Task: estimate the HSE06 multiphonon and radiative capture coefficients in Shockley-Read-Hall statistics result for 10-nm-thick Ca-doped Ga₁₇In₁₉N₃₆.
Answer: log10 SRH carrier lifetime -7.18 s

Q: What does r2SCAN+rVV10 give for CoTaS4 (space group P21/m)?
A: The ρ is 5.56 g/cm^3, the decomposition energy ΔEd (compound minus competing phases) is -4 meV per atom and the cohesion energy is 5.14 eV per atom.

Q: What does r²SCAN give for MgO: MgO with 2 B and 1 N added, and 1 Mg and 1 O removed, in charge state +1, structure a4c6ec?
A: The relative energy (starting structure = 0) is -0.53 eV.

Q: What does r2SCAN+rVV10 give for the (111) surface of α-PbO2 (space group Pbcn)?
A: The surface energy is 1.17 J/m².

Task: estimate the r2SCAN+rVV10 result for the potassium magnesium indium chloride KMg₂InCl₆ (space group P4/mmm, #123).
Answer: E_form -1.99 eV per atom

Task: estimate the r2SCAN+rVV10 result for the (130) surface plane of Ga₂Te₂Se (space group Imm2, #44).
Answer: semilocal electron affinity χ = E_vac − EC 4.64 eV and E_vac − E_VBM (semilocal DFT) 5.90 eV

Task: estimate the r²SCAN result for the Gd-Ni-Al compound GdNiAl₄ (space group Cmcm, #63).
Answer: magnetic moment per atom 0.00 Bohr magnetons per atom

Task: estimate the r²SCAN result for the barium nickel germanide BaNi₂Ge₂ (space group I4/mmm, #139).
Answer: ρ 6.54 g/cm^3, decomposition energy ΔEd (compound minus competing phases) 32 meV per atom, cohesion energy 4.31 eV per atom and electronic density of states at the Fermi level N(EF) 0.52 per eV per atom